First-principles data

Calculations on C11H11FO2 in P2_1 with r²SCAN+rVV10 yield an energy above the convex hull of 254 meV atom⁻¹, an atomization energy per atom of 4.91 eV/atom and a ρ of 1.52 g/cm³.
With r²SCAN, we obtain for Ca2RhAu3Ge4 in P-4m2 an interband ε2 at 3 eV of 10 and an interband ε2 at 5 eV of 7.0.